Computed values

Formula	Space group	Case	Theory	Remark	Result
polar orthorhombic ZrO2 doped with 12.5% Ce (cation-site basis), dopant-ordered by filling adjacent cation planes perpendicular to the Pca2_1 c axis in turn	-	σ = 0, Zr28Ce4O64 supercell	DFT-r2SCAN	not checked against measurements	mean electronic dielectric constant 5.28
ferroelectric orthorhombic HfO2	-	Si(Hf)–O(i) complex, lowest-energy structure taken separately for each charge	DFT-HSE06	not checked against measurements	lowest principal value of the force dipole tensor at defect charge q = -2, Fermi level at the top of the valence band (positive when it dilates the crystal) -1.4 eV; median eigenvalue of P_ij for q = -2 and E_F = E_v (positive = lattice expansion) 8.4 eV; P_1 in the -2 charge state for E_F = E_v (elastic dipole principal values ordered P_1 ≥ P_2 ≥ P_3, positive for dilatation of the crystal) 28.4 eV
two-quintuple-layer α-In2Se3 slab (tetrahedral sides away from the van der Waals gap) during interlayer slip from AbBcA-BaCcB to AbBcA-CbAaC	-	compressive normal stress of 1 GPa across the layers, letters run bottom to top, capital letters denote anions	DFT (LDA)	not checked against measurements; a layer's own planes slip at some shifts, so it may keep its form only by symmetry	shear DW energy (FK model) 0.850 eV/nm; line energy of a tensile domain wall in the Frenkel-Kontorova model 1.581 eV/nm; tensile soliton width (Frenkel-Kontorova model) 4.65 nm
AlH3 adsorbed on Cu(111)	-	-	r2SCAN+rVV10//rev-vdW-DF2	the same calculation in rev-vdW-DF2 missed its lab check on binding energies; some starts fell apart, so it may be short-lived	free energy of adsorption with harmonic vibrational contributions at 200 °C and 10 Pa -1.06 eV; free energy of adsorption with harmonic vibrational contributions at 300 °C and 10 Pa -0.83 eV; free energy of adsorption with harmonic vibrational contributions at 400 °C and 10 Pa -0.59 eV
AlSb	-	point defect Te(Sb)	r2SCAN+rVV10	-	net atomic charge of Te from Bader analysis, defect charge state +1 -1.43 e; net atomic charge of Te from Bader analysis, defect charge state -1 -1.37 e
CuAl2	I4/mcm, tetragonal	free-standing wire, 0.83 nm across and running along [001],, Al12Cu6 per period, 18 atoms in total	DFT-r2SCAN	-	fractional coordination loss 1 − ⟨Z⟩/Z_bulk of the ideal cut (neighbors within 3.06 Å) 31 %; ratio of undercoordinated to total atoms N_uc/N_tot for the ideal bulk truncation 78 %
c-BAs	-	point defect Li(i), ground-state configuration along the migration path	DFT-PBEsol	not checked against measurements	ΔV_rel (q = +1, E_F = E_V) 7.4 Å^3; charge-state +1 relaxation volume, Fermi level pinned to the conduction band edge 6.2 Å^3
initially clean amorphous Al2O3 after adsorption of 7.2 HCl/nm²	-	reaction HCl(g) → HCl(surface, split or whole), 1.11 nm^2 surface supercell	rev-vdW-DF2//r2SCAN+rVV10	not checked against measurements; a rebuilt layer, which a real surface needn't reach; one patch of a glass that a learned potential made	ΔE_r averaged over coverage from 0 to this value -1.20 eV; average ΔE of reaction over the coverage range from 5.4 per nm² to the present coverage -0.71 eV